Calculated properties

Crystal, Space group, System, Functional, Remark, Result
In2AlGaS4, Cm, +0.5% biaxial strain in the (010) plane, DFT (r2SCAN), -, d_max from S to its first coordination shell 2.311 Å; out-of-plane strain normal to (010) -0.189 %
Ag2ZnGeSe4, I-4, -, r2SCAN+rVV10, doubtful: it includes the strain energy of another functional's geometry, heat of formation -0.4 eV atom⁻¹
tetragonal SrC2, I4/mmm, -1.2% biaxial strain in the (110) plane, HSE06+BSE, -, electron–hole binding energy of the lowest direct excitonic state 0.734 eV; refractive index at λ = 589 nm from the Bethe–Salpeter equation 2.008
low-pressure Mg3BN3, -, -1.5% biaxial strain in the (0001) plane, r2SCAN+rVV10, -, theoretical Eg^dir 1.950 eV